Q: What does r²SCAN+rVV10 give for the (112̄0) surface plane of LiMoIn₂₆P₂₆ (R3m, no. 160)?
A: The valence band maximum below the vacuum level is 5.1 eV.

Q: What does r²SCAN give for the (100) surface plane of Lu₅Se₆S₂ (P4₃32, no. 212)?
A: The valence band maximum below the vacuum level is 5.7 eV.

Task: estimate the r²SCAN+U result for the (001) surface plane of Al₃VO₆ (R3̄, no. 148).
Answer: valence band maximum below the vacuum level 4.9 eV

Q: What does r²SCAN give for the (310) surface of GaAl2N3 (Cmc21)?
A: The valence band maximum below the vacuum level is 5.8 eV.

Task: estimate the r²SCAN result for the (101̄4) surface plane of calcite-type gallium borate.
Answer: valence band maximum below the vacuum level 7.8 eV

Q: What does r²SCAN give for the (100) surface plane of BiAsO₃ (P2₁/c, no. 14)?
A: The valence band maximum below the vacuum level is 5.9 eV.

Q: What does r²SCAN+rVV10 give for the (001) surface plane of Pb₂InTe₂Br (Immm, no. 71)?
A: The valence band maximum below the vacuum level is 4.5 eV.

Task: estimate the r²SCAN result for the (0001) surface plane of LaSi₂N₃Cl₂ (R32, no. 155).
Answer: valence band maximum below the vacuum level 7.0 eV

Q: What does r²SCAN+rVV10 give for the (100) surface plane of Nd₆CuW₂O₁₃Cl₅ (P1̄, no. 2) (remark: 4f levels left out)?
A: The valence band maximum below the vacuum level is 4.9 eV.

Q: What does r²SCAN give for the (001) surface plane of Sc₂ZrMoN₄ (Pmmn, no. 59)?
A: The valence band maximum below the vacuum level is 3.0 eV.

Q: What does r²SCAN give for the (110) surface plane of PbSi₃C₄ (P4̄3m, no. 215)?
A: The valence band maximum below the vacuum level is 4.8 eV.

Q: What does r²SCAN give for the (010) surface plane of KSn₂I₄Br (P2₁/c, no. 14)?
A: The valence band maximum below the vacuum level is 6.1 eV.

Q: What does r²SCAN+rVV10 give for the (011) surface plane of thallium(I) oxalate (Pbam, no. 55)?
A: The valence band maximum below the vacuum level is 5.5 eV.

Q: What does r²SCAN give for the (310) surface of Ge5Si3 (P-43m)?
A: The valence band maximum below the vacuum level is 5.1 eV.

Q: What does r²SCAN give for the (110) surface of Al4HfCSe6 (F-43m)?
A: The valence band maximum below the vacuum level is 6.0 eV.

Q: What does r²SCAN give for the (401̄) surface plane of Li₂Ca₂ZnGeAs₄ (C2/m, no. 12)?
A: The valence band maximum below the vacuum level is 3.9 eV.

Q: What does r²SCAN give for the (010) surface of beta-Li3TaO4 (C2/c)?
A: The valence band maximum below the vacuum level is 6.2 eV.

Task: estimate the r²SCAN result for the (001) surface of BaSr3Cu12O16 (Immm).
Answer: valence band maximum below the vacuum level 2.1 eV

Q: What does r²SCAN give for the (001) surface plane of AgBi₂TaTe₂O₁₀ (P1̄, no. 2)?
A: The valence band maximum below the vacuum level is 5.0 eV.

Task: estimate the r²SCAN+rVV10 result for the (001) surface plane of HgZnSbI (Pmma, no. 51).
Answer: valence band maximum below the vacuum level 5.2 eV

Q: What does r²SCAN give for the (101) surface of Lu2P3N7 (P-421m)?
A: The valence band maximum below the vacuum level is 5.0 eV.

Task: estimate the r²SCAN+U+rVV10 result for the (010) surface plane of BiCuO₂ (C2/c, no. 15).
Answer: valence band maximum below the vacuum level 4.2 eV

Q: What does r²SCAN+rVV10 give for the (11-20) surface of KNbTe2 (P-6m2)?
A: The valence band maximum below the vacuum level is 3.6 eV.

Q: What does r²SCAN+rVV10 give for the (001) surface plane of BiAuSe₂ (P2/m, no. 10)?
A: The valence band maximum below the vacuum level is 5.8 eV.

Q: What does r²SCAN give for the (201) surface plane of zeta-vanadium pentoxide?
A: The valence band maximum below the vacuum level is 8.7 eV.

Q: What does r²SCAN+rVV10 give for the (131) surface plane of Mg₃N₆Te₂ (C2/m, no. 12)?
A: The valence band maximum below the vacuum level is 5.1 eV.

Q: What does r²SCAN give for the (001) surface of GdSiPN4 (I-4)?
A: The valence band maximum below the vacuum level is 5.4 eV.

Task: estimate the r²SCAN+rVV10 result for the (0001) surface of Sr3GaN3 (P63/m).
Answer: valence band maximum below the vacuum level 3.6 eV

Task: estimate the r²SCAN+U result for the (001) surface of SrCu2O3 (Cmmm).
Answer: valence band maximum below the vacuum level 2.4 eV

Task: estimate the r²SCAN result for the (101) surface plane of NaZr₂N₃ (I4/mmm, no. 139).
Answer: valence band maximum below the vacuum level 4.0 eV

Task: estimate the r²SCAN result for the (010) surface plane of Zn₃Ti₂GeN₆ (Cm, no. 8).
Answer: valence band maximum below the vacuum level 4.4 eV

Task: estimate the r²SCAN result for the (101) surface plane of AlSF (P4₂/mmc, no. 131).
Answer: valence band maximum below the vacuum level 7.3 eV